DFT results

| crystal | symmetry | case | functional | remark | computed band gap [eV] | observed |
|---|---|---|---|---|---|---|
| Al1 Ga2 In1 P4 | Cm, No. 8 | - | PBE0@PBE | - | 2.63 | - |
| ordered PtGe0.25Si0.75 | Pm, No. 6 | uniaxial strain ∥ [100]: -2.4% | PBE | - | 0.00 | - |
| antiperovskite Co3SnC | Pm-3m, No. 221 | (001) in-plane biaxial strain of -1.2% | PBEsol | - | 0.00 | - |
| hexagonal ZnSe | - | - | GW (G0W0 from PBE) | - | 2.14 | band gap = 2.8 eV (wurtzite, 300 K, direct) |
| ordered Hf0.5Zr0.5S2 | P-3m1, No. 164 | - | GW (G0W0 from PBE) | - | 1.54 | - |
| CdSe | P63mc | on the lattice of CdS | PBEsol | - | 0.81 | unstrained CdSe (hexagonal, P63mc): band gap = 1.74 eV |
| Ga1 Te1 | - | 2D slab | PBE | - | 1.41 | - |
| Ge1 Mg2 N4 Sn1 | Pc, No. 7 | (001) in-plane biaxial strain of +1% | PBEsol | - | 1.76 | - |
| 2H-SiC | - | initially wurtzite | HSEsol | - | 3.10 | band gap = 3.3 eV (2H, 298 K, indirect, approximate) |
| O3 W1 | Pm-3m, No. 221 | (001) plane strained biaxially by +3%, remaining dimensions unchanged | PBE0@PBE | - | 2.61 | unstrained O3 W1 (P21/c): band gap = 2.8 eV (approximate) |
| Al2 Hf1 O6 Sr1 | R32, No. 155 | under 3 GPa pressure | RPBE | - | 3.70 | - |
| As1 Ga3 N4 | P3m1, No. 156 | in the unit cell of InGa3N4 | r²SCAN | - | 0.31 | - |
| HfTiVTe6 | P3m1 | on the lattice of HfZrVTe6 | PBE+D3(BJ) | - | 0.00 | - |
| Cl8 Hg1 Rb4 Zn1 | Pm, No. 6 | - | HSE06@PBE | - | 4.44 | - |
| Hg2SSe | P3m1 | +2% uniaxial strain along [0001], other dimensions held | PBE0 | - | 0.51 | - |
| Co1 Ni1 Se2 | P-3m1, No. 164 | (0001) in-plane biaxial strain of +2% | WC | - | 0.00 | - |
| Al1 Sb1 | Cmcm, No. 63 | uniaxial strain ∥ [010]: -3% | revPBE | - | 0.00 | unstrained Al1 Sb1 (F-43m): band gap = 1.63 eV (300 K, bulk) |
| Al2 As1 Ga1 P2 | P3m1, No. 156 | (10-10) plane strained biaxially by +3%, remaining dimensions unchanged | PBEsol | - | 1.00 | - |
| As1 F1 Mo1 | R3m, No. 160 | uniaxial strain ∥ [1-100]: +1.5% | HSE06 | - | 1.82 | - |
| FeB2 | P6/mmm | - | PBE | - | 0.00 | - |
| Al1 N6 Sc4 Y1 | Cm, No. 8 | - | HSE03 | - | 0.96 | - |
| Mo1 O3 | Cmcm, No. 63 | +3.6% shear, axes [100] and [001] | LDA | - | 0.00 | unstrained Mo1 O3 (Pnma): band gap = 2.9 eV (direct) |
| SrSnBr4 | P4/nmm | - | HSE06@PBE | - | 3.33 | - |
| ordered Cd0.25Hg0.75Te | Cm, No. 8 | - | r²SCAN | - | 0.00 | - |
| Ni3 Pd2 | C2/m, No. 12 | without spin polarization | revPBE | - | 0.00 | - |
| rutile GeO2 | P4_2/mnm, No. 136 | - | HSE06 | - | 3.09 | band gap = 4.68 eV (rutile) |
| Nb1 O5 Ta1 | Pm, No. 6 | - | PBEsol | - | 1.55 | - |
| CuPt-ordered InGaAs2 | R3m | - | PBE0 | doubtful: the run may have ended in a false, metastable or unconverged electronic or spin state | 1.11 | Ga0.5In0.5As (alloy): band gap = 0.8 eV (polycrystal, 100 K, direct, n = 5e16 to 2.5e18 cm-3, photoconductivity) |
| Ba1 O1 | P4/nmm, No. 129 | - | GW (G0W0 from PBE) | - | 4.64 | Ba1 O1 (Fm-3m): band gap = 4.2 eV (single crystal) |
| I1 O1 P1 Sb2 | P4/nmm, No. 129 | - | LDA | - | 0.00 | - |
| ordered ScTe0.5Se0.5 | P3m1, No. 156 | uniaxial strain ∥ [1-100]: -1.5% | r²SCAN | - | 0.00 | - |
| chalcopyrite LiInTe2 | I-42d | +3% biaxial strain in the (001) plane | HSE06 | - | 2.06 | unstrained LiInTe2 (tetragonal, I-42d): band gap = 1.5 eV (direct) |